At the r2SCAN level, Co3RuNi4Si4 in P-1 (-1% biaxial strain in the (100) plane) shows a maximum first-shell bond length around silicon of 2.813 angstrom and a lattice strain perpendicular to the (100) planes of 1.009 %.
At the HSE06+BSE level, GeH3F in P21/c shows an Eb (lowest direct exciton) of 1.974 eV, an excitation energy of the lowest-lying bright excitonic state of 5.401 eV and a n_BSE(589 nm) of 1.668.
At the r2SCAN level, Hf₂Nb₃N₄ in P3̄m1 shows a DOS near EF (about ±0.2 eV) of 0.316 states/eV per atom.
At the MACE-MPA-0 (machine-learned potential) level, Sb₂SeO₆ in Ccce (remark: without LO-TO splitting) shows a highest Γ-point phonon frequency of 771 cm⁻¹.
At the r2SCAN level, LaYTa₂O₈ in C2 shows an atomic volume of 13 Å3/atom.
At the SevenNet-0 (machine-learned potential) level, YTeF in P63/mmc shows a formation energy of -2.5 eV/atom.
According to LDA, C₃H₃BrN₂O₃ in P2₁/m (remark: doubtful) has a hole eff. mass (directional harmonic avg.) of 2.835 m₀.
According to r2SCAN, NdPt₂Zn₃ in P6/mmm has a net spin moment of 0.6 μ_B/atom.